Calculated properties

We ran rev-vdW-DF2//r2SCAN+rVV10 on the reaction OH* + aniline → NHPh* + H2O (surface group's replacement) on amorphous SiO2 with an areal OH density of 4.1 groups/nm² (1.45 nm² slab cell) (remark: not checked against measurements; one patch of a glass that a learned potential made) and found that its adsorption energy before reaction (negative if bound) is -1.03 eV, its ΔE_rxn from the separated reactants to the separated products is 0.33 eV, its energy change from the separated reactants to the separated products, at the energetically preferred site found is 0.15 eV, its energy of the adsorbed products relative to the separated reactants, before desorption is -0.11 eV and its desorption energy of the gaseous product is 0.44 eV.
When the formation of PtCl(CO)2* and SiH3Cl* from PtCl2(CO)2* and SiH3* on the Si-terminated (011) facet of PtSi (unit cell with b < a < c) is calculated with RPBE//rev-vdW-DF2 (remark: a pose with a barely broken bond is lower; the barrier may be far too high, as the path may not begin at the reactant's lowest pose; further bonds break past the saddle; the top lies below the separated reactants or products), the E_a relative to separately adsorbed reactants is -0.08 eV.